Simulation summary

| crystal | space group | experiment | functional | E_f [eV/atom] |
|---|---|---|---|---|
| Tl2GeTe3 | P21/c | - | r2SCAN+rVV10 | -0.25 |
| cubic ScZr3CN3 | Pm-3m | - | r²SCAN | -1.82 |
| orthorhombic TiW3B4 | Pmm2 | - | r²SCAN | -0.60 |
| monoclinic LiMg5Sn5VN12 | Pc | - | r²SCAN | -0.58 |
| cubic AlHf4Se4S4 | F-43m | - | r2SCAN+rVV10 | -1.51 |
| orthorhombic ordered AuCd0.75Zn0.25 | Cmmm | - | r²SCAN | -0.22 |
| monoclinic Y2ZrN3 | C2/m | - | r²SCAN | -1.97 |
| cubic Be12Si8BAsO24 | P-43m | - | r²SCAN | -2.71 |
| trigonal Mg2TaON2 | P-3m1 | - | r²SCAN | -1.83 |
| trigonal La5NdAl6O18 | P321 | - | r²SCAN | -3.61 |
| orthorhombic PdRe2O8 | C2221 | - | rev-vdW-DF2 | -1.39 |
| ZnSiAs2 | Pna21 | ZnSiAs2 (I-42d): formation enthalpy = -92.9 kJ/mol | HSE | -0.27 |
| triclinic PbAl9P9Te2S36 | P1 | - | r2SCAN+rVV10 | -0.65 |
| orthorhombic CuAlGe2Si4As4 | C222 | - | HSE | -0.12 |
| rhombohedral PbNd3MgSb3O14 | R-3m | - | r²SCAN | -2.49 |
| orthorhombic V3NiB5 | Cmcm | - | GGA-PBEsol | -0.74 |
| CsFe2Te2 | Cmmm | - | r²SCAN | -0.48 |
| cubic Hg3In2 | I-43d | - | r²SCAN | 0.07 |
| orthorhombic MgHfTiZnAl4 | Pmm2 | - | r²SCAN | -0.36 |
| orthorhombic ScTi2VN2 | Amm2 | - | r²SCAN | -1.29 |
| hexagonal niobium(II) sulfide (NbS) | P-6m2 | - | r²SCAN | -1.07 |
| orthorhombic Zr3N2 | Immm | - | r²SCAN | -1.60 |
| cubic Sr3Pt3P8 | I-43m | - | r²SCAN | -0.93 |
| cubic Pb2MgMoO6 | Fm-3m | - | r2SCAN+U | -1.95 |
| orthorhombic Sr2AuSi3 | Fmmm | - | r²SCAN | -0.69 |
| cubic VMnRuRh | F-43m | - | r²SCAN | -0.37 |
| AgInSe2 | R-3m | AgInSe2 (I-42d): formation enthalpy = -241.8 kJ/mol | r2SCAN+rVV10 | -0.48 |
| Tc4Os4CN | R-3m | - | r²SCAN | -0.02 |
| rhombohedral BaCaPH | R3m | - | r2SCAN+rVV10 | -0.95 |
| monoclinic SrCaIn4Sb2As2 | P21/m | - | HSE06+D3 | -0.61 |
| monoclinic NaAcO2 | P21/c | - | r2SCAN+rVV10 | -2.82 |
| O1-nickel(IV) oxide | - | - | r2SCAN+U+rVV10 | -0.67 |